Calculated properties

Formula, Space group, Functional, Real permittivity ε′ at 633 nm, Imaginary part of the dielectric constant at a wavelength of 633 nm
Mg5Pt6Zn, "Immm, no. 71", r²SCAN, -11, 15